DFT results

Crystal	Method	Remark	Result
cubic RbCl(100)/hexagonal AlN(11-20) interface	r2SCAN+rVV10	-	ideal work of separation 0.376 J m-2; shortest interfacial contact distance 2.38 Å; interface dipole (ID) -1.65 eV
tetragonal ZrSiSe(001)/hexagonal Ru(10-11) interface	r2SCAN+rVV10	-	ideal work of separation 2.06 J m-2; shortest interfacial contact distance 2.48 Å; interfacial contact potential -0.108 eV
cubic Fe3O4(100)/cubic InP(100) interface, fit 2	r2SCAN+rVV10	this method failed a lab check: work of separation	ideal work of separation 1.37 J m-2
cubic GaP(111)B/ε-GaSe(0001) interface	r2SCAN+rVV10	-	ideal work of separation 0.385 J m-2; shortest interfacial contact distance 2.54 Å; interface dipole (ID) 0.851 eV
TaN(10-10) (P-62m)/hexagonal La(0001) interface	r2SCAN+rVV10	-	ideal work of separation 3.62 J m-2; shortest interfacial contact distance 2.25 Å; interfacial contact potential 1.39 eV
rhombohedral Ca2PI(10-11)/tetragonal CuGaSe2(110) interface	r2SCAN+rVV10	-	ideal work of separation 0.491 J m-2; shortest interfacial contact distance 2.33 Å; interface dipole (ID) -0.809 eV
cubic RbHgF3(100)/cubic MgS(100) interface	r2SCAN+rVV10	-	ideal work of separation 1.62 J m-2; shortest interfacial contact distance 1.90 Å; interface dipole (ID) -0.426 eV
cubic PdCu3(111)/fcc Cu(111) interface, fit 4	r2SCAN+rVV10	-	ideal work of separation 3.30 J m-2; shortest interfacial contact distance 2.34 Å; interfacial contact potential -0.0629 eV
TaN(10-10) (P-62m)/monoclinic As2Te3(100) interface	r2SCAN+rVV10	this method failed a lab check: work of separation	ideal work of separation 1.74 J m-2
tetragonal Ca4As2O(001)/cubic BaZrO3(100) interface	r2SCAN+rVV10	-	ideal work of separation 1.27 J m-2; shortest interfacial contact distance 2.33 Å; interface dipole (ID) 1.19 eV
cubic SrMg(110)/hexagonal NbN(10-10) interface	r2SCAN+rVV10	-	ideal work of separation 1.98 J m-2; shortest interfacial contact distance 2.09 Å; interfacial contact potential -2.83 eV
rhombohedral KLaS2(10-14)/cubic SrTiO3(100) interface	r2SCAN+rVV10	-	ideal work of separation 0.804 J m-2; shortest interfacial contact distance 2.43 Å; interface dipole (ID) -0.350 eV
rhombohedral Sr2NBr(10-14)/cubic BaSnO3(110) interface	r2SCAN+rVV10	-	ideal work of separation 0.861 J m-2; shortest interfacial contact distance 2.39 Å; interface dipole (ID) -1.39 eV
face-centered cubic Au(110)/cubic La2O3(110) interface	r2SCAN+rVV10	this method failed a lab check: work of separation	ideal work of separation 1.13 J m-2
β-Zr2N2S(10-10)/orthorhombic Al2TiO5(011) interface	r2SCAN+rVV10	-	ideal work of separation 1.02 J m-2; shortest interfacial contact distance 2.04 Å; interface dipole (ID) 0.0495 eV
orthorhombic ScAlN2(010) [wurtzite (10-10)]/chalcopyrite MgGeP2(001) interface	r2SCAN+rVV10	-	ideal work of separation 1.65 J m-2; shortest interfacial contact distance 1.74 Å; interface dipole (ID) -2.79 eV
tetragonal Hf3Si2(100)/Co2Si-type Ni2Ge(100) interface	r2SCAN+rVV10	-	ideal work of separation 4.67 J m-2; shortest interfacial contact distance 2.32 Å; interfacial contact potential -1.44 eV
tetragonal Sn(101)/B2 NdZn(111) interface, fit 4	r2SCAN+rVV10	-	ideal work of separation 2.20 J m-2; shortest interfacial contact distance 2.75 Å; interfacial contact potential 1.97 eV
I4/m Ga2Te5(100) on Fm-3m CaF2(111)	r2SCAN+rVV10	-	ideal work of separation 0.200 J m-2; shortest interfacial contact distance 3.29 Å; interface dipole (ID) 0.0210 eV
cubic AlP(110)/tetragonal BaSrTi2O6(100) [perovskite (110)] interface	r2SCAN+rVV10	-	ideal work of separation 1.56 J m-2; shortest interfacial contact distance 1.82 Å; interface dipole (ID) 2.20 eV
hexagonal Be(0001)/inverse perovskite Ti3InN(111) interface	r2SCAN+rVV10	-	ideal work of separation 3.67 J m-2; shortest interfacial contact distance 2.28 Å; interfacial contact potential 0.836 eV
cubic C(110)/orthorhombic YF3(010) interface	r2SCAN+rVV10	-	ideal work of separation 0.327 J m-2; shortest interfacial contact distance 2.68 Å; interface dipole (ID) -0.0667 eV
Pnma Ni2Si(001) on P4/nmm SrTiN2(001)	r2SCAN+rVV10	this method failed a lab check: work of separation	ideal work of separation 2.12 J m-2
rhombohedral Sr3P2O8(01-12)/orthorhombic Ba2ZnSb2(011) interface	r2SCAN+rVV10	-	ideal work of separation 0.564 J m-2; shortest interfacial contact distance 2.54 Å; interface dipole (ID) -1.45 eV
anti-ThCr2Si2-type La2BiO2(101)/NaCl-type InTe(111) interface	r2SCAN+rVV10	-	ideal work of separation 0.954 J m-2; shortest interfacial contact distance 3.11 Å; interfacial contact potential -2.67 eV
Fd-3m Si(111) on P3121 AlAsO4(0001)	r2SCAN+rVV10	-	ideal work of separation 1.89 J m-2; shortest interfacial contact distance 1.64 Å; interface dipole (ID) -1.10 eV
chalcopyrite AgInTe2(110)/monoclinic ZrSe3(001) interface	r2SCAN+rVV10	-	ideal work of separation 0.214 J m-2; shortest interfacial contact distance 3.74 Å; interface dipole (ID) 0.0292 eV
body-centered cubic Na(110)/NaCl-type PaN(100) interface	r2SCAN+rVV10	-	ideal work of separation 0.893 J m-2; shortest interfacial contact distance 2.68 Å; interfacial contact potential 0.212 eV
tetragonal TaP(101)/hexagonal Mg(10-10) interface, fit 3	r2SCAN+rVV10	-	ideal work of separation 2.26 J m-2; shortest interfacial contact distance 2.44 Å; interfacial contact potential 1.98 eV
Pb(111) on a rock salt-type ZrC(001) substrate	r2SCAN+rVV10	-	ideal work of separation 1.21 J m-2; W_ad (capped at 2γ_metal) 0.931 J m-2; angle of contact 0 deg; vertical distance across the interface 2.61 Å
Ni(111) on a monazite-type LaPO4(010) substrate	r2SCAN+rVV10	this method failed a lab check: a work of adhesion's change between two substrates	ideal work of separation 0.790 J m-2; W_ad (capped at 2γ_metal) 0.792 J m-2; angle of contact 133 deg
hexagonal Ti2AlC(0001)/fcc Cu(111) interface, fit 2	r2SCAN+rVV10	-	ideal work of separation 4.29 J m-2; shortest interfacial contact distance 2.50 Å; interfacial contact potential -0.214 eV